DFT results

According to r²SCAN, Ru-site Si at the [1-10] symmetric tilt Σ3 (112) grain boundary in CsCl-type RuAl (solute on the most highly compressed Ru site, 0.87 nm² of boundary per solute atom) (remark: not checked against measurements; the host has moments that may be an artifact) has a segregation energy from a substitutional site in bulk RuAl (negative if bound) of 0.38 eV.

At the RPBE level, Ti substituting for Al at the metastable form of the coincidence interface of RuAl(110) with O-terminated α-quartz SiO2(0001) (solute coverage 1 atom per 1.26 nm², 10:6 coincidence cell, 0° rotation, SiO2 strained 1.1% and -1%) (remark: not checked against measurements; an idealized interface, with no sites tried inside the SiO2; the partner has distorted; the clean interface may be only metastable; the host has moments that may be an artifact; the interface was relaxed in a higher electronic state) shows a segregation energy from a substitutional site in bulk RuAl (negative if bound) (most stable site) of 0.01 eV.

According to GGA-PBEsol, Ru-site Si at the commensurate RuAl(110)/TaN(0001) heterointerface, with TaN in the WC structure type and Ta-terminated (solute coverage 1 atom per 1.51 nm², 6:10 coincidence cell, 24.7° rotation, TaN strained 1.6% and -0.5%) (remark: not checked against measurements; an idealized interface, with no sites tried inside the TaN; a lower, rearranged form isn't counted) has a segregation energy from a substitutional site in bulk RuAl (negative if bound) (most stable site) of -0.38 eV.

According to RPBE, Ru substituting for Al at the coincidence interface of RuAl(110) with N-terminated TiN(111) (1.64 nm² per antisite atom, 13:21 surface unit cells, rotation angle 11.3°, misfit strains of 1.7% and -1.2% taken up by TiN) (remark: not checked against measurements; an idealized interface, with no sites tried inside the TiN) has a segregation energy from a substitutional site in bulk RuAl (negative if bound) (most stable site) of -0.15 eV.